Crystal  Symmetry  System  Method  Result
BSe  R-3m, no. 166  +1.6% biaxial strain in the (0001) plane  PET-MAD-S 1.6+D3(BJ) (machine-learned potential)  lowest optical phonon at the zone centre (negative if imaginary) 129.7 cm⁻¹; mean lattice thermal conductivity at 300 K 55.62 W/(m K); lattice thermal conductivity across the c axis at 300 K 81.64 W/(m K); lattice thermal conductivity along the c axis at 300 K 3.591 W/(m K); mean lattice thermal conductivity at 300 K with a single isotope of each element 110.4 W/(m K)
Co3NiFe4  Im-3m, no. 229  -  r²SCAN  volume 11.4 Å³ per atom